With HSE06+BSE, we obtain for cubic Ba₂LaTaO₆ (Fm3̄m) (remark: doubtful) a lowest direct exciton binding energy of 0.756 eV and a refractive index at 589 nm including excitonic effects of 2.135.
Calculations on trigonal CsLaPbF₆ (P3) with DFT (r2SCAN) yield a unit-cell parameter a of 6.812 Å, a c lattice constant of 3.838 Å, a ρ_calc of 6.384 g/cm^3 and a mean nearest-neighbour distance of 2.494 Å.
With DFT (r2SCAN), we obtain for tetragonal CaFeO₂ (P4/mmm) a calculated energy gap of 0.0 eV.
Calculations on trigonal KGeO₆I (P312) with hybrid DFT (HSE06) yield a calculated energy gap of 4.8 eV.